Calculated properties

r²SCAN predicts that Ca$_5$Pd$_2$ (001) (C2/c, monoclinic) (3.8 Å thick film) has an average DOS within approximately ±0.2 eV of the Fermi level of 0.518 states/eV per atom.